Formula	Symmetry	Case	Method	Result
As3N5	C2/c	at 10 GPa	PBEsol	average volume per atom 12.3 Å^3/atom
KTlO	C2/m	+0.8% uniaxial strain along [100]	PBEsol	calculated E$_{g}$^dir 1.700 eV
NaLiVF$_{6}$	P312	-	LDA	enthalpy of formation -3.31 eV/atom
PbC$_{2}$O$_{4}$	C2/c	ε$_{biax}$ = +1.6% in the (010) plane, all other strains zero	rev-vdW-DF2	calculated band-gap energy 2.86 eV
NbSn$_{2}$	Fddd	-	PBEsol	electronic density of states near the Fermi level (within about 0.4 eV) 0.526 states/eV per atom
SrAg$_{2}$S$_{2}$	P$\bar{3}$m1	-	PET-OMAD-S (machine-learned potential)	shear modulus (VRH average) 24.60 GPa; isotropic Young's modulus in the Voigt–Reuss–Hill (VRH) scheme 65.32 GPa; second-order elastic constant C$_{11}$ 103.7 GPa; second-order elastic constant C$_{12}$ 48.57 GPa; second-order elastic constant C$_{13}$ 43.28 GPa; second-order elastic constant C$_{33}$ 93.00 GPa
Hf$_{2}$ZrVO$_{8}$	P$\bar{4}$2m	-	PET-OMat-S (machine-learned potential)	lowest optical-branch frequency at the BZ center (negative for an imaginary mode) 94.24 cm-1
LaGaWO6	P312	-	GW (G0W0@r²SCAN)	calculated E$_{g}$^dir 4.612 eV
C$_{8}$H$_{6}$S$_{2}$	P2$_{1}$/c	uniaxially strained by +1.5% along [001]	PBEsol+D3(BJ)	direction-averaged hole mass m$_{h}$ (harmonic mean) 4.822 m_e
C$_{26}$H$_{18}$N$_{4}$Ni	Cmc2$_{1}$	at a pressure of 1.5 GPa	r²SCAN+rVV10	maximum first-shell bond length around carbon 1.430 angstrom; relative volume change -7.382 %
AuIn$_{4}$P$_{2}$	C2/m	-	SevenNet-0 (machine-learned potential)	shear modulus (VRH average) 14.53 GPa; isotropic Young's modulus in the Voigt–Reuss–Hill (VRH) scheme 39.73 GPa; Poisson's ratio (Hill) 0.367; v$_{L}$ (polycrystal) 3.158 km s⁻¹; S-wave velocity of the polycrystalline material 1.446 km s⁻¹; θ$_{D}$ from elastic constants 167.0 K
Ba$_{2}$ScBiO$_{6}$	Fm$\bar{3}$m	-	MACE-MPA-0 (machine-learned potential)	enthalpy of formation -2.56 eV/atom
In$_{2}$Cu$_{2}$Sn$_{3}$	I4/mmm	-	PET-OMat-S (machine-learned potential)	average volume per atom 22.4 Å^3/atom
Mg2Ag3Cd3	P-6m2	+1.6% uniaxial strain along [1-100]	PET-OMAD-S (machine-learned potential)	energy difference ΔE with respect to the unstrained lattice 1.116 meV per atom; uniaxial stress σ (positive in tension) 1.159 GPa
Ba$_{2}$MnCrO$_{6}$	Fm$\bar{3}$m	at a pressure of 10 GPa	r2SCAN	lattice parameter along the a axis 7.705 angstrom; volumetric mass density 6.935 g/cm³; mean NN distance 2.075 angstrom; average of the 6 shortest interatomic distances from the Cr site 1.944 angstrom
Y2PdZnO6	R-3	-	SCAN+rVV10	electron band mass 2.21 m_e